Computed values

Si dangling bond (backed by two O and one Si) with added SH near the interface of SiO2 on Si(001) (model 2), 0.9 angstroms inside the SiO2 (amorphous) from interface 1 by r2SCAN (remark: one site in one model; the defect moves or rebonds away from this site; the site was built around H, so may be tight; a lower structure may be missing; its depth differs with its charge; not checked against measurements) → binding energy (positive if bound) relative to a free SH radical (Fermi level at the VBM of Si) 1.98 eV, binding energy (positive if bound) relative to a free SH radical (Fermi level at mid-gap of Si) 2.36 eV, binding energy (positive if bound) relative to a free SH radical (Fermi level at the CBM of Si) 2.74 eV
Si dangling bond backed by Si_2O, with added SH, in the interface region of Al2O3 on a Si(001) substrate, d = 0.6 Å into Si, interface 2: lower Si(001)/Al2O3 by HSE06 (remark: one site in one model; the site was built around H, so may be tight; a lower structure may be missing; the passivant also bonds to other atoms; not checked against measurements) → binding energy (positive if bound) relative to a free SH radical (charge 0 before and after) 3.44 eV, binding energy (positive if bound) relative to a free SH radical (Fermi level at the VBM of Si) 3.14 eV, binding energy (positive if bound) relative to a free SH radical (Fermi level at mid-gap of Si) 3.38 eV, binding energy (positive if bound) relative to a free SH radical (Fermi level at the CBM of Si) 2.82 eV